PBE0-D3(BJ)//ωB97X-D3(BJ) predicts that the electron-attachment-induced cleavage of vapor-phase TaCl₂I into neutral TaClI and the atomic chlorine anion (remark: not checked against measurements; a ground state's spin is unsure) has a thermochemical threshold energy at 0 K of 1.27 eV. ωB97X-D3(BJ) gives gaseous Si(NH2)(NMe2)2⁻ (singlet, anion of: amidobis(dimethylamido)silicon) a Hirshfeld charge on the Si atom of -0.03 e, a Hirshfeld charge on the amido ligand of -0.24 e and a Hirshfeld charge on each dimethylamido ligand of -0.37 e.